Formula & Space group & Case & Theory & Remark & Result \\
\hline
LiLaBi2O7 & I-4m2 & on the lattice of LiLaNb2O7 & LDA & doubtful & electronic DOS in a window of about ±0.4 eV centered on the Fermi energy 0.085 states/eV per atom \\
GeSb2S4 & R3m & under uniaxial strain of +4.5% in the [11-20] direction & HSE06 & doubtful: the gap is so narrow that the bands may be crossed or inverted & calculated bandgap 0.1 eV \\
Sn2Ir & Fm-3m & - & PW91 & - & electronic DOS in a window of about ±0.2 eV centered on the Fermi energy 0.470 states/eV per atom; Fermi velocity averaged over the Fermi surface 7.206 10⁵ m/s \\
ordered In0.25Ga0.75Se & P3m1 & +2.4% axial strain along [11-20] at fixed cross-section & PBE+D3(BJ) & - & average nearest-neighbour interatomic distance 2.518 angstrom; shortest Ga–neighbor distance in the first coordination shell 2.452 angstrom; longest Ga–neighbour distance in the first coordination sphere 2.625 angstrom \\
ordered Ta1.5Nb0.5TiC3 & C2 & at a pressure of 5 GPa & PBE & - & lattice parameter a 5.400 angstrom; lattice parameter b 9.351 angstrom; unit cell dimension c 5.401 angstrom; crystallographic density Dx 10.38 g/cm³; average nearest-neighbour interatomic distance 2.184 angstrom; shortest C–neighbor distance in the first coordination shell 2.168 angstrom \\
MoZrN2 & P-6m2 & -0.5% (0001) biaxial strain & PBE & - & average volume per atom 13 Å³/atom \\
Ni4CeGe & Cmmm & - & rSCAN & doubtful: it includes the strain energy of another functional's geometry & ΔHf -0.5 eV per atom \\
MgScS2I & I-4m2 & on the lattice of MgScSe2I & WC & - & calculated bandgap 1.9 eV \\